DFT results

Compound  Space group  Method  Remark  CBM effective mass [m0]
magnesium cadmium mercury selenide MgCdHg3Se5  No. 160  TASK  -  0.06
CsRbHfBr4I2  No. 8  DFT-LDA  doubtful  1.31
magnesium cadmium telluride MgCd4Te5  No. 160  r2SCAN meta-GGA  -  0.11
strontium beryllium phosphide SrBe2P2  No. 164  BEEF-vdW  doubtful  0.43
BaMgTeSe  Pm  DFT-LDA  -  0.92
Ca2C4N4SeS3  P1  BLYP  doubtful  1.56
KLi2Ag2NBr2  No. 166  r2SCAN meta-GGA  -  0.30
Cu2InAlSe3S  P1  r2SCAN+D3(BJ)-ATM  -  0.13
Al6Sn5  R-3c  HSE06 hybrid DFT  -  0.18
In3BP3As  No. 8  MS-PBEl  -  0.12
Cd2SnSiP4  I-42m  SG4  doubtful: the gap is so narrow that the bands may be inverted  0.07
cesium thallium lead chloride CsTlPb2Cl6  No. 146  LAK  -  1.10